Simulation summary

When the (11-20) surface of FrRuF6 [R-3m] (8.1 Å film) is calculated with HSE06, the EA is 5.69 eV.

When the (010) Bi₂S₂Se surface [Immm] (thickness t = 5.5 Å) is calculated with PBEsol, the EA is 4.02 eV.

When a 2D sheet of O3-CoO₂ (1-layer) is calculated with HSE06+D3(BJ) (remark: doubtful), the EA is 6.90 eV.

We ran r²SCAN+D3(BJ)-ATM on the (010) K₂HOBr surface [P2₁/m] (thickness t = 6.3 Å) and found that its EA is 1.04 eV.

When the (100) surface of Cd2Zn3S2Se3 [Imm2] (4.0 Å film) is calculated with HSE06, the EA is 3.23 eV.

We ran PBEsol on the (110) BiAg₂SbSe₄ surface [Imma] (thickness t = 8.6 Å) and found that its EA is 4.36 eV.

When the (100) NbAgSe₃ surface [Cmcm] (thickness t = 3.5 Å) is calculated with PBEsol, the EA is 4.96 eV.

When Se substituting for S (next to 2 Hf and 1 Zr) in a sheet of Hf3ZrS8 (1 in 24) is calculated with mTASK, the EA is 4.62 eV.

We ran rMGGAC on the (100) SnSeTe surface [C2/m] (thickness t = 5.8 Å) and found that its EA is 5.17 eV.

We ran LDA on the (010) AlGa₂B₂As₅ surface [Cm] (thickness t = 5.6 Å) and found that its EA is 5.19 eV.

When a 2D sheet of Pt₃SnS₄Se₄ [Cm] (2-layer) is calculated with rVV10 (remark: doubtful), the EA is 5.15 eV.

When the (100) surface of Fr2MoOCl5 [I4mm] (7.3 Å film) is calculated with r²SCAN, the EA is 4.23 eV.

When the (100) RbCs₂I₃ surface [Immm] (thickness t = 5.3 Å) is calculated with HSE06, the EA is 1.41 eV.

When the (112̄0) Ge₂HfTiO₆ surface [R3m] (thickness t = 8.4 Å) is calculated with PBEsol, the EA is 2.78 eV.

We ran PBEsol on a (112̄0)-oriented film of CdBaOS (film thickness ~8 Å, plane indexed on the ordered lattice, Ca replacing the outermost Ba atoms) and found that its EA is 3.27 eV.

When the (11-20) surface of Li2TiN2 [P-3m1] (9.1 Å film) is calculated with HSE12s, the EA is 1.65 eV.

When the (100) surface of In2TiO3 [Pnma] (6.0 Å film) is calculated with r²SCAN, the EA is 2.78 eV.

When a (100) film of K2MgGeSe4 (about 12 Å thick (on the ordered crystal's own axes)) is calculated with PBEsol, the EA is 3.73 eV.

We ran r²SCAN on the (110) wurtz-stannite ZnAg₂SiS₄ surface (thickness t = 10.0 Å) and found that its EA is 3.39 eV.

When the (100) Zn₂Hg₃Te₅ surface [C2] (thickness t = 15.0 Å) is calculated with optB88-vdW, the EA is 4.55 eV.

We ran revTPSS on the (112̄0) AuBa₂O₂I surface [R3̄m] (thickness t = 8.7 Å) and found that its EA is 1.41 eV.

When a (112̄0)-oriented film of In₃Te₂ (~9 Å thick, outermost In replaced by Sc) is calculated with r²SCAN, the EA is 3.62 eV.

We ran r²SCAN+D3(BJ) on the (101̄1) HfCaO₃ surface [R3̄] (thickness t = 9.1 Å) and found that its EA is 1.20 eV.

When the (110) FeNaGe₂O₆ pyroxene surface (thickness t = 13.1 Å) is calculated with r²SCAN+rVV10 (remark: not the ground state), the EA is 5.20 eV.

When the (010) ZnCdMg₂S₄ surface [Cm] (thickness t = 6.0 Å) is calculated with LDA, the EA is 3.88 eV.

When the (010) InBiO₃ surface [Pna2₁] (thickness t = 11.3 Å) is calculated with r²SCAN, the EA is 2.87 eV.

We ran HSE06 on the (100) HgMgTe₂ surface [Pmn2₁] (thickness t = 6.9 Å) and found that its EA is 3.52 eV.

When the (112̄0) Ga₄BAs₄Sb surface [R3m] (thickness t = 7.9 Å) is calculated with r²SCAN, the EA is 4.06 eV.

We ran TASK on a sheet of In2Sb4Se4Te5 (remark: doubtful) and found that its EA is 4.32 eV.

We ran r²SCAN+D3(BJ)-ATM on the (100) AlIn₄P₃Sb₂ surface [I4̄m2] (thickness t = 8.6 Å) and found that its EA is 3.86 eV.

When the (100) GaInSSe surface [Pmn2₁] (thickness t = 11.7 Å) is calculated with r²SCAN, the EA is 4.01 eV.

We ran rev-vdW-DF2 on a sheet of Nb2Mo3Se10 [Cm] (1 layer) and found that its EA is 5.33 eV.